compound  case  method  remark  nearest-neighbour Ru_ads–Si_surf distance [Å]  longest Ru-C bond length in the adsorbate [Å]  longest C-C bond length in the adsorbate [Å]
Ru(chd) adsorbed on Ru/Si-terminated CsCl-type RuSi(110) precovered with 14.4 Si per nm²  0.97 nm² cell, chd: 1,3-cyclohexadiene  rev-vdW-DF2  the surface itself rearranges  2.33  2.24  1.54